Simulation summary

crystal & system & method & remark & ⁶⁷Zn quadrupole coupling constant (C_Q) [MHz] \\
\hline
amorphous-phase InGaZnO$_4$ & Zn atom (bonded to 4 O; to 5 O without the defect; 3.46 Å from the defect) at interstitial H (charge -1; as H on metal; nearest metals Ga at 1.6 Å, Zn at 1.7 Å, In at 2.9 Å, Zn at 3.0 Å and Zn at 3.5 Å) & LAK on r²SCAN geometries & such values missed their lab check; a learned potential made the glass; usually not the lowest form at this charge; includes a lasting rearrangement of the glass & 26.0 \\